Simulation summary

Task: estimate the GGA-PBE result for GeMg2O4Sn (space group Pm) (remark: doubtful: the cell and its end members may not have kept one structure).
Answer: mixing enthalpy with respect to P21/m MgSnO2 and P21/m MgGeO2 14.87 meV atom⁻¹